[r2SCAN+rVV10] Ge(111), with one H on each top Ge atom, etch step (*Ge)GeH3 + HCl(g) → *GeH + GeH3Cl(g) (HCl breaking the last Ge-Ge back bond), 1.25 nm² cell: Ge-Cl distance at the transition state (a bond that the reaction forms) = 2.90 Å, Ge-H distance at the transition state (a bond that the reaction forms) = 1.76 Å, Cl-H distance at the transition state (a bond that the reaction breaks) = 2.05 Å, Ge-Ge distance at the transition state (a bond that the reaction breaks) = 2.87 Å, lower bound on the transition state's imaginary frequency = 239 cm-1
[hybrid DFT (HSE06)] baddeleyite-type hafnia, strontium-zirconium pair (Sr_Hf–Zr_Hf), charge -1, spin 1/2, about C1 symmetry, nucleus: O with 1 O at 2.09 Å and 4 Hf at 2.18 to 2.42 Å, 2.09 Å from the atom with the most spin: principal ¹⁷O hyperfine value (smallest in size) = -15.1 MHz, principal ¹⁷O hyperfine value (middle in size) = -16.2 MHz, principal ¹⁷O hyperfine value (largest in size) = -213 MHz, core-polarization part of the isotropic ¹⁷O hyperfine coupling = 56.2 MHz